Computed values

InSn7 (space group I-42m) / PBEsol / ρ: 7.326 g/cm^3 / average nearest-neighbor distance: 3.020 Å / a: 8.272 Å / c-axis length: 6.265 Å / avg. NN distance at the In site (6 neighbors): 3.081 Å